| compound | space group | theory | remark | ΔE (vs. P3m1 phase) [meV/atom] |
|---|---|---|---|---|
| ordered MgS0.5Te0.5 | No. 122 | HSE | doubtful: it includes the strain energy of another functional's geometry | -33.29 |